DFT results

crystal & symmetry & functional & remark & static permittivity \\
\hline
lithium barium silver phosphide (LiBa2AgP2) & P-6m2, #187 & PBEsol & doubtful & 27.0 \\